1. silicon carbodiimide nitride (Aea2), hafnium-on-carbon substitution: HSE06 (remark: spin-orbit coupling matters here, and is left out; less sure for a partly filled d or f shell; the host's gap may be too narrow) transition level above valence band (+1/0) 1.92 eV, transition level below conduction band (+1/0) 3.86 eV
2. beta-gallium oxide (C2/m), vanadium-on-gallium substitution, in its lowest form at each charge: r2SCAN (remark: not checked against measurements) transition level above valence band (+1/0) 1.88 eV, pressure coefficient of the transition level's height above the valence band (+1/0) 15 meV/GPa, pressure coefficient of the transition level's depth below the conduction band (+1/0) 30 meV/GPa
3. indium nitride, niobium-on-indium substitution: DD-RSH-CAM + a hydrogenic model with r2SCAN's band mass (remark: an unsure finite-size correction; less sure for a partly filled d or f shell; this method missed its lab check) transition level above valence band (+2/+1) 0.66 eV, transition level below conduction band (+2/+1) 0.02 eV, transition level above valence band (+1/0) 0.68 eV, transition level below conduction band (+1/0) 0.00 eV
4. monoclinic ZrO2 (P21/c), Ge on Zr's site next to Y on Zr's site, in its lowest form at each charge: HSE06 (remark: the pair may not be bound; its two charges lie on unlike sites or axes; not checked against measurements) transition level above valence band (-1/-3) 4.07 eV, pressure coefficient of the transition level's height above the valence band (-1/-3) 42 meV/GPa, pressure coefficient of the transition level's depth below the conduction band (-1/-3) -45 meV/GPa